Formula	Space group	Case	Functional	Remark	Result
TiMo3CN3	P3m1	-	LAK	-	N(E) within ~0.2 eV of EF 0.308 states/eV per atom
TiSn	P-3m1	-	MS2	-	N(E) within ~0.2 eV of EF 0.827 states/eV per atom; Fermi velocity averaged over the Fermi surface 2.984 10⁵ m/s; spin polarization near the Fermi level -29.28 %; largest on-site spin moment 1.055 μ_B
tetragonal dinickel boride	I4/mcm, No. 140	(110) in-plane biaxial strain of -1%	DFT-PBE	-	N(E) within ~0.2 eV of EF 0.630 states/eV per atom; strain energy 2.469 meV atom⁻¹; average of the two in-plane principal stresses (tension taken as positive) -4.534 GPa
tetragonal NaGa2	I4/mmm, No. 139	-	WC	-	N(E) within ~0.2 eV of EF 0.279 states/eV per atom; Fermi velocity averaged over the Fermi surface 9.683 10⁵ m/s
hexagonal Nb4P2O	P-6m2, No. 187	at the lattice parameters of V4P2O	DFT (r2SCAN)	-	N(E) within ~0.2 eV of EF 0.617 states/eV per atom
trigonal ordered Sn0.375Ge0.625	P3m1, No. 156	+2.25% axial strain along [11-20] at fixed cross-section	DFT (r2SCAN)	-	N(E) within ~0.2 eV of EF 0.113 states/eV per atom
orthorhombic tellurium	Pmma, No. 51	-	DFT (LDA)	-	N(E) within ~0.2 eV of EF 0.543 states/eV per atom; Fermi velocity averaged over the Fermi surface 11.44 10⁵ m/s
L12 LuPd3	-	-	PBE+SOC	-	N(E) within ~0.2 eV of EF 0.570 states/eV per atom; Fermi velocity averaged over the Fermi surface 4.068 10⁵ m/s
tetragonal silver copper sulfide	P4/nmm, No. 129	pressurized to 12 GPa	DFT (LDA)	doubtful	N(E) within ~0.2 eV of EF 0.071 states/eV per atom
CsCl-type AgZn	-	-2.25% (001) biaxial strain, out-of-plane dimension fixed	DFT (r2SCAN)	-	N(E) within ~0.2 eV of EF 0.229 states/eV per atom; Fermi velocity averaged over the Fermi surface 15.42 10⁵ m/s; average of the two in-plane principal stresses (tension taken as positive) -5.717 GPa
tetragonal NaGa4	I4/mmm, No. 139	(001) in-plane biaxial strain of -2.4%	PBE+D3(BJ)	-	N(E) within ~0.2 eV of EF 0.192 states/eV per atom; strain energy 8.087 meV atom⁻¹; average of the two in-plane principal stresses (tension taken as positive) -2.735 GPa
orthorhombic Pt2InAs	Pmn21, No. 31	-	DFT (r2SCAN)	-	N(E) within ~0.2 eV of EF 0.276 states/eV per atom
tetragonal BaPd2CSe	P4mm, No. 99	(100) in-plane biaxial strain of +2%	DFT-PBE	-	N(E) within ~0.2 eV of EF 0.371 states/eV per atom
cubic TiW	Pm-3m, No. 221	-1.2% uniaxial strain parallel to [111]	PW91	-	N(E) within ~0.2 eV of EF 1.682 states/eV per atom; Fermi velocity averaged over the Fermi surface 4.419 10⁵ m/s
monoclinic Ti3PtSi4	Pm, No. 6	-3% uniaxial strain parallel to [001]	DFT-PBE	-	N(E) within ~0.2 eV of EF 0.637 states/eV per atom
trigonal AuBiSeTe	P3m1, No. 156	pressurized to 2 GPa	DFT-PBE	-	N(E) within ~0.2 eV of EF 0.240 states/eV per atom; Fermi velocity averaged over the Fermi surface 3.416 10⁵ m/s